{"compound": "ordered Mn2In2Se2.5S2.5", "space_group": "Cm", "method": "r²SCAN+rVV10", "elastic constant (C46) [GPa]": 0.6}
{"compound": "Bi2SiO5", "space_group": "C2/c", "method": "r2SCAN meta-GGA", "elastic constant (C46) [GPa]": 0.4}
{"compound": "Hf4NbRu5", "space_group": "P4/mmm", "method": "r2SCAN meta-GGA", "elastic constant (C11) [GPa]": 366, "elastic constant (C12) [GPa]": 148, "elastic constant (C13) [GPa]": 133, "elastic constant (C33) [GPa]": 386, "elastic constant (C44) [GPa]": 83.6, "elastic constant (C66) [GPa]": 85.6}
{"compound": "Sr3Zn2Sn2", "space_group": "Immm", "method": "r2SCAN meta-GGA", "elastic constant (C11) [GPa]": 98.8, "elastic constant (C12) [GPa]": 12.8, "elastic constant (C13) [GPa]": 19.0, "elastic constant (C22) [GPa]": 68.3, "elastic constant (C23) [GPa]": 22.2, "elastic constant (C33) [GPa]": 70.6}
{"compound": "Tl2SeO4", "space_group": "Pnma", "method": "r2SCAN meta-GGA", "elastic constant (C11) [GPa]": 36.8, "elastic constant (C12) [GPa]": 18.4, "elastic constant (C13) [GPa]": 15.7, "elastic constant (C22) [GPa]": 42.9, "elastic constant (C23) [GPa]": 24.9, "elastic constant (C33) [GPa]": 28.4}
{"compound": "Na2Cr2TiS6", "space_group": "C2/m", "method": "r2SCAN meta-GGA", "elastic constant (C11) [GPa]": 128, "elastic constant (C12) [GPa]": 30.0, "elastic constant (C13) [GPa]": 22.6, "elastic constant (C22) [GPa]": 124, "elastic constant (C23) [GPa]": 25.0, "elastic constant (C33) [GPa]": 70.4}
{"compound": "La3Ni3Cu", "space_group": "Cmcm", "method": "r2SCAN meta-GGA", "elastic constant (C44) [GPa]": 20.5, "elastic constant (C55) [GPa]": 8.2, "elastic constant (C66) [GPa]": 15.2}
{"compound": "FeNbTe2", "space_group": "P21/c", "method": "r²SCAN+rVV10", "elastic constant (C11) [GPa]": 43.1, "elastic constant (C12) [GPa]": 8.3, "elastic constant (C13) [GPa]": 14.4, "elastic constant (C22) [GPa]": 103, "elastic constant (C23) [GPa]": 20.7, "elastic constant (C33) [GPa]": 133}
{"compound": "La5Sc2Mg", "space_group": "I4mm", "method": "r2SCAN meta-GGA", "elastic constant (C11) [GPa]": 56.4, "elastic constant (C12) [GPa]": 13.0, "elastic constant (C13) [GPa]": 27.8, "elastic constant (C33) [GPa]": 35.8, "elastic constant (C44) [GPa]": 26.0, "elastic constant (C66) [GPa]": 12.6}
{"compound": "SmMoO4Br", "space_group": "P-1", "method": "r2SCAN meta-GGA", "elastic constant (C45) [GPa]": -0.2, "elastic constant (C46) [GPa]": 2.5, "elastic constant (C56) [GPa]": 1.4}
{"compound": "PdZn2", "space_group": "C2/c", "method": "r2SCAN meta-GGA", "elastic constant (C46) [GPa]": -9.1}
{"compound": "Ba6Pt2Cu", "space_group": "C2/m", "method": "r²SCAN+rVV10", "elastic constant (C44) [GPa]": 5.5, "elastic constant (C55) [GPa]": 6.8, "elastic constant (C66) [GPa]": 7.9, "elastic constant (C15) [GPa]": 2.5, "elastic constant (C25) [GPa]": 2.2, "elastic constant (C35) [GPa]": 4.6}